First-principles data

optB88-vdW//rev-vdW-DF2 predicts that CH3C(CH3)NH adsorbed on Si-terminated hexagonal MoSi2(10-11) (remark: the same calculation in rev-vdW-DF2 missed its lab check) has a binding energy to the surface (negative if bound) of -1.94 eV and a formation energy relative to CH4(g), NH3(g) and H2(g) of 1.14 eV.